First-principles data

DFT-r2SCAN predicts that a Ga atom (bonded to 3 O and 1 H; to 4 O without the defect; 1.43 Å from the defect) at an O vacancy holding one H (charge -1; as H on metal; the missing O was bonded to 2 Ga and 1 Zn; nearest metals Ga at 1.4 Å, Ga at 1.4 Å, Zn at 1.9 Å, Ga at 3.8 Å and In at 3.8 Å) in low-density amorphous InGaZnO4 (5.24 g/cm³) (remark: not checked against measurements; a learned potential made the glass; metals trap two of the electrons, and in HSE06 such forms are almost never as stable as charge +1; without the cell's charged background, about 0.2 eV higher per unit of positive charge; with the core hole its sign may differ) has an initial-state Ga 1s core-level shift (CLS) from the mean Ga binding energy in the defect-free film of 0.02 eV and an initial-state Ga 1s core-level binding energy shift relative to the same atom in the defect-free structure of 0.16 eV.